Simulation summary

With RPBE-D3//r²SCAN+rVV10, we obtain for ZrCp(NMe2)3 adsorbed on hydroxylated monoclinic HfO2(-111), with 2.3 terminal OH, 2.3 bridging OH and 2.3 H2O per nm² (adsorbed as the whole molecule, 0.76 per square nanometre) (remark: not checked against measurements) an adsorbate binding energy Eb (more negative = stronger binding) of -0.97 eV.
With PBEsol on HSE06 geometries, we obtain for gallium-site magnesium next to interstitial hydrogen in monoclinic gallium oxide (charge +1, spin 1/2, on the Ga site with 6 O at a mean 2.00 Å, about C1 symmetry, nucleus: O with 3 Ga at 1.85 to 1.93 Å, 2.77 Å from the atom with the most spin) a ¹⁷O isotropic hyperfine coupling constant of -3.27 MHz, a ¹⁷O anisotropic hfi parameter (A∥ − a)/2 of -9.77 MHz, a CQ(¹⁷O) of 5.83 MHz and a net unpaired spin inside the atomic Voronoi polyhedron of 0.060 electrons.
Calculations on Si–O bond hydrolysis of the low-k SiCOH model cluster Si(CH3)(OH)2-OSi(OH)3 in liquid water (associative reaction in pure water with 3 more waters included explicitly) with LC-ωPBE-D3(BJ)/SMD//B3LYP-D4 (remark: this method missed its lab check; in ωB97M-V/SMD it lies below a neighboring minimum, so is no barrier from that side) yield a ΔG(separated reactants → TS1) for Si-O formation with 2 H transfers at 25 °C of 97.7 kJ mol⁻¹ and a Gibbs energy of the Si–O cleavage/H-transfer transition state TS2 at 25 °C relative to the reactants at infinite separation of 102.0 kJ mol⁻¹.
With r²SCAN on HSE06 geometries, we obtain for gallium-site cobalt in IGZO in P2/m, no. 10 (Ga and Zn ordered in rows, charge 0, spin 2, about Cs symmetry, nucleus: Co with 5 O at 1.87 to 2.16 Å, part of the defect and with the most spin) a net unpaired spin inside the atomic Voronoi polyhedron of 3.032 electrons.
With optB88-vdW//rev-vdW-DF2, we obtain for the reaction Al(MeCp)(CH3)* → Al(MeCp)* + CH3* on Al/Sc-terminated Al3Sc(111) (remark: the same calculation in rev-vdW-DF2 missed its lab check) an energy barrier for the surface reaction from the adsorbed initial state of 0.72 eV.
Calculations on an O atom (bonded to 1 In and 2 Ga at 1.89 to 2.16 Å) in amorphous In-Ga-Zn oxide (In:Ga:Zn = 1:3:2) (defect-free, quenched sample 1) with LAK on r²SCAN geometries (remark: such values missed their lab check; a learned potential made the glass) yield a C_Q (e²qQ/h) of ¹⁷O of 4.20 MHz.
Calculations on a Zn atom (bonded to 4 O at 1.87 to 2.26 Å) in In-Ga-Zn oxide (amorphous, 1:2:1 metal atomic ratio) (defect-free, melt-quenched sample 4) with HSE06 on r²SCAN geometries (remark: such values missed their lab check; a learned potential made the glass) yield a nuclear quadrupole coupling constant C_Q of ⁶⁷Zn of 40.4 MHz.
With r²SCAN+rVV10 on rescaled rev-vdW-DF2 geometries, we obtain for substitutional Cu on one Si site 0.4 Å below the Si-terminated ZrSi2(021) surface (axes c < a < b, Cu relaxes off the site) (remark: the same calculation in rev-vdW-DF2 missed its lab check on pure metals) a substitution energy of Cu for Si relative to bulk Cu and bulk Si of -0.11 eV and an E_segr from a like site at 5.3 Å depth to this site (negative if exothermic) of -1.21 eV.
Calculations on HCOOH* on PhEt-covered Ru(0001) (1.3 PhEt nm⁻²) (1.59 nm² cell, PhEt: ethylbenzene) with optB88-vdW//rev-vdW-DF2 (remark: the same calculation in rev-vdW-DF2 missed its lab check on clean surfaces; the clean surface's cell may differ in width) yield an adsorption energy penalty vs. the clean surface (positive = weaker binding) of 0.08 eV.
Calculations on the aqueous reaction HF + Ge(OH)(GeH3)2(SiH3) → GeH4 + GeF(OH)(GeH3)(SiH3) (undissociated molecules at 1 mol/L in pure water, no explicit solvent) with LC-ωPBE-D3(BJ)/SMD//B3LYP-D4 (remark: checked against only a few measurements; the continuum hydrates HF too weakly) yield a ΔG of reaction (25 °C) of -37.6 kJ mol⁻¹.
Calculations on perovskite SrTiO3 with 2 Ba for Sr in 8 formula units (one quasi-random cell, stress-free, space group Cm, pseudocubic axes a ≤ b ≤ c) with DFT (LDA) (remark: the same calculation in PBEsol on the r2SCAN+rVV10 structure missed its lab check; its symmetry isn't settled) yield a clamped-ion permittivity ε∞,a of 6.35, an ion-clamped dielectric constant along b of 6.32 and a clamped-ion dielectric constant in the c direction of 6.32.
With BEEF-vdW on rescaled rev-vdW-DF2 geometries, we obtain for the P_Ti defect 1.0 Å beneath the Si-terminated (111) surface of C54-TiSi2 (shortest axis a, longest axis c, phosphorus relaxes out of the lattice site) (remark: the same calculation in rev-vdW-DF2 missed its lab check on pure metals; the clean surface is partly reconstructed; metastable, as the impurity lies lower away from the site) a substitution energy of P for Ti (P referenced to gas-phase PH3 minus 3/2 H2, Ti to solid Ti) of 1.90 eV and an E_segr from a like site at 4.7 Å depth to this site (negative if exothermic) of -1.98 eV.
With rev-vdW-DF2 with HSE06 band edges, we obtain for indium-site antimony in InAl7N8 in Cm, no. 8 (ordered compound, μi set to the pure elements) (remark: not checked against measurements) an E_form (EF at midgap) of 1.70 eV and a lowest-formation-energy charge state at midgap of 2 e.
With HSE06 (partly with r²SCAN force constants) + T-matrix and Boltzmann transport, we obtain for carbon-site iron in 3C-silicon carbide (Q = +2 e, N_unpaired = 2, Fe shifted off the lattice site (quasi-interstitial with adjacent vacancy), free-carrier scattering omitted, N_defect = 1 x 10^20 cm^-3) (remark: the same calculation in r2SCAN missed its lab check on dopants that give free carriers; the defect's scattering is probably a little low; leaves out scattering by the defect's spin or reorientation; may not be converged in the phonon mesh; from a small supercell, whose images affect the defect strongly) a relative lowering of the 300 K lattice thermal conductivity of 63 % and an excess thermal resistivity at 300 K of 3.2 m K/kW.
With LC-ωPBE-D3(BJ)/SMD//B3LYP-D4, we obtain for the aqueous cleavage of the Si-O bond of SiF-O at a corner of the cage Si4O6, whose other corners bear H (a cluster model of SiO2) by acid hydrolysis with H3O⁺ (3 extra explicit H2O, [etchant] = 1 M, associative pathway) (remark: this method missed its lab check; the change with temperature is unreliable; probably too high, as the hydronium must stay beside the bond) a log10 of the reaction rate per bond in 1/s from the Eyring equation at 80 °C with 1 M etchant of 1.7 and a log10 of the reaction rate per bond in 1/s from the Eyring equation at 160 °C with 1 M etchant of 1.9.
With ωB97M-V//ωB97X-D3(BJ), we obtain for the gas-phase dissociative electron attachment e⁻ + Ta(NtBu)(NH2)2 → Ta(NtBu)(NH2)⁻ + NH2 (remark: not checked against measurements) an Eth (thermochemical, 0 K) of 3.71 eV.